Task: estimate the harmonic transition-state theory on RPBE//rev-vdW-DF2 result for the elementary step Si2Cl6* → SiCl2SiCl3* + Cl* at the Co/Si-terminated (100) surface of CoSi.
Answer: log10 of the reaction probability per collision from the gas (300 °C) -7.4

Task: estimate the PBEsol on rescaled r²SCAN geometries result for a neutral C vacancy in TiC [Fm-3m] (removed C referred to the pure element) (remark: not checked against measurements).
Answer: defect formation energy 0.69 eV

Q: What does RPBE//rev-vdW-DF2 give for CoSi2(110), Co/Si-terminated: cyclo[CH2CH2CH2CH2CH]* → cyclo[CH2CH2CH2CHCH]* + H*?
A: The activation barrier from the adsorbed reactant is 0.66 eV.

Q: What does HSE06 (partly with r²SCAN force constants) + T-matrix and Boltzmann transport give for Bi on Si's site in zinc-blende GeSi [F-43m] (ordered model, charge +1, no free-carrier scattering, 1e20 defects/cm³) (remark: the same calculation in r2SCAN missed its lab check on dopants that give free carriers; from a small supercell, whose images affect the defect strongly; the real, disordered material conducts heat much less well)?
A: The lattice thermal conductivity at 300 K (with only the defect's mass change) is 42.0 W/(m K) and the lattice thermal conductivity at 300 K (with only the defect's force-constant change) is 90.1 W/(m K).

Task: estimate the DFT-HSE06 result for nitrogen at the oxygen position adjacent to a vacant oxygen site in quartz (SiO2) [P3221] (global-minimum configuration found for each charge state) (remark: not checked against measurements).
Answer: slope of the formation energy with tensile biaxial strain in the (001) plane (charge -1, Fermi level at the valence band top) -1 meV/%, slope of the formation energy with tensile strain under uniaxial stress along [100] (charge -1, Fermi level at the valence band top, minimum over orientations) -28 meV/% and slope of the formation energy with tensile strain under uniaxial stress along [100] (charge -1, Fermi level at the valence band top, maximum over orientations) 37 meV/%

Task: estimate the r²SCAN+rVV10//rev-vdW-DF2 result for splitting of chemisorbed MoO2Cl2 into adsorbed MoO2Cl and a chlorine adatom on Si-terminated MoSi2(112) with the tetragonal structure (remark: the same calculation in rev-vdW-DF2 missed its lab check; the top lies below the separated reactants or products).
Answer: activation barrier from the adsorbed reactant -0.02 eV and energy of the transition state relative to the gas-phase reactant -3.27 eV

Task: estimate the harmonic transition-state theory on optB88-vdW//rev-vdW-DF2 result for the TiSi(210) surface reaction SiBrI2* → SiI2* + Br* (Si-terminated slab, cell edges b < c < a) (remark: the same calculation in rev-vdW-DF2 missed its lab check on barriers; a bond is so stretched that an adsorbate may be little more than its pieces; no saddle was found on the path).
Answer: log10 of the backward rate constant in s⁻¹ (300 °C, per site at unit coverages) 10.4

Q: What does PBEsol on r²SCAN geometries give for an isolated Ga atom dissolved in bond-switching-generated amorphous SiO2 of standard density (defect charge +3, E_F at mid-gap, mean over cells (lowest-energy site in each)) (remark: not checked against measurements; the glass is a bond-switching model)?
A: The solution energy (against bulk Ga) is 6.83 eV and the solution energy (against a free Ga atom) is 3.76 eV.

Q: What does RPBE//rev-vdW-DF2 give for Mo(CO)2(ads) → Mo(CO)(ads) + CO(ads) on N-covered Mo(110), initial N coverage 10.7 atoms nm⁻² (supercell area of 1.12 nm²) (remark: the surface itself rearranges; the layer has a lower arrangement that the search missed; the barrier may be too high, as the path starts above the reactants' lowest state; the layer rearranges into a higher form than its reference, and a lower one may exist)?
A: The activation barrier from the adsorbed reactant is 1.70 eV and the reverse activation barrier from the separately adsorbed products is 2.20 eV.

Q: What does RPBE on rescaled r²SCAN geometries give for one nitrogen atom introduced into the amorphous MoN structure (mean over sampled cells, zero-point vibrations neglected) (remark: not checked against measurements; the glass itself settled at a saddle, which makes this unsure; one hop may have a higher saddle; the chain of hops may not join up in DFT; leaves out a cell with no converged saddle; exchange with the host's own atoms wasn't searched, and may be easier; for H in metallic glasses such barriers are mostly above the measured ones; a learned potential made the glass)?
A: The activation energy of permeation (per atom, from N2 gas) is 2.19 eV.

Task: estimate the LAK + defect scattering theory result for magnesium at the molybdenum position in cubic Mo3Al [Pm-3n] (remark: not checked against measurements).
Answer: residual resistivity in the dilute limit 37.8 μΩ cm per at.%

Q: What does RPBE//r²SCAN+rVV10 give for the reaction O-H* + HfCp2Cl2 → O-Hf(C5H5)Cl2* + CpH (HfCp2Cl2 = dichlorobis(cyclopentadienyl)hafnium) on H/O/TiN(111) with a full O layer on the next-layer N sites and an H:O ratio of 1:3, H sitting on O (surface cell area 0.93 nm²) (remark: r2SCAN+rVV10 missed its lab check on barriers; a structure isn't fully relaxed; the path was followed in a higher electronic state)?
A: The activation barrier (from the adsorbed state) is 2.07 eV and the transition-state energy (relative to the separated reactants) is 2.20 eV.

Q: What does RPBE give for a near-interface Si dangling bond with three Si back-bonds at HfSiO4/Si(001) (0.6 Å into the Si from interface 1, the upper (001) face of Si against HfSiO4, total charge 0, reaction: Si-H → bare Si + H in a nearby bond) (remark: one path at one site in one model; the same calculation in HSE06 missed its lab check)?
A: The forward barrier is 2.28 eV, the reverse barrier is 0.82 eV and the reaction energy (final less initial state) is 1.45 eV.

Q: What does rev-vdW-DF2 give for SiH2OH adsorbed on the Si-terminated Mo3Si(110) surface?
A: The shortest bond from adsorbate Si to surface Mo is 2.46 Å, the shortest bond from adsorbate Si to surface Si is 2.54 Å, the shortest bond from adsorbate H to surface Mo is 1.80 Å, the O-H bond length within the adsorbate is 0.97 Å, the O-Si bond length within the adsorbate is 1.64 Å and the longest Si-H bond length within the adsorbate is 1.76 Å.

Task: estimate the ωB97X-D3(BJ) result for gaseous PbOF⁺ (singlet, cation of: fluorooxolead) (remark: a ground state's spin is unsure).
Answer: Hirshfeld charge on the Pb atom 1.18 e, Hirshfeld charge on the O atom -0.16 e and Hirshfeld charge on the F atom -0.02 e

Task: estimate the DFT-HSE06 result for C on N's site next to interstitial H in wurtzite AlN [P63mc] (in its lowest form at each charge) (remark: not checked against measurements).
Answer: lowest principal value of the elastic dipole (positive if it expands the crystal) (charge +1, Fermi level at the valence band top) 3.0 eV, middle principal value of the elastic dipole (positive if it expands the crystal) (charge +1, Fermi level at the valence band top) 8.4 eV and highest principal value of the elastic dipole (positive if it expands the crystal) (charge +1, Fermi level at the valence band top) 10.2 eV